Calculated properties

hydroxylated α-cristobalite SiO2(101) (4.9 OH/nm², single silanols), etch step (*NH)2(*O)SiF + HF(g) + NH3(g) → (*NH)2SiF2 + *OH + NH3(g) (HF breaking the Si-O back bond, with NH3 as the proton's relay; NH in place of two of the site's O neighbours), simulation cell of 1.63 nm² by HSE06-D3(BJ)//r2SCAN+rVV10 with a ωB97M-V cluster correction (remark: not checked against measurements; a proton is already shared or passed in the adsorbed state) -> E(slab with both reactants co-adsorbed) − E(slab) − ΣE(isolated molecules) -1.67 eV